Computed values

[DFT (PBEsol)] bcc Mo Σ23 asymmetric GB (40.5°, (5 -14 3)/(-5 -13 6)) with an interstitial C atom, site ranked 2 of 82 from the most stable by a learned potential, 0.66 solute atoms per nm² (remark: not checked against measurements): impurity segregation energy from the most stable site in the molybdenum bulk (negative if the impurity is bound) = -2.42 eV